Compound  Symmetry  Case  experiment  Functional  Remark  Result
SiO2  P6322  -1.6% uniaxial strain along [0001]  SiO2 (amorphous): electron mass = 0.5 m_e (film, tunnelling effective mass, thermally grown thin oxide, Fowler-Nordheim tunnelling)  HSE  -  electron effective mass 0.58 m0
ScCuTe2  I-42d  -  -  LDA  -  volume per atom 28.9 A^3/atom
C2H6Cl5SeTa  Cmc2_1  -  -  r2SCAN+D3(BJ)  doubtful  electron effective mass 4.93 m0
PdRbCsSe2  C2/m  ordered, space group C2/m, 36% unlike pairs  -  LDA  doubtful: it includes the strain energy of another functional's geometry  E_rel (reference: C2/m ordering, 71% unlike pairs) -3.851 meV/atom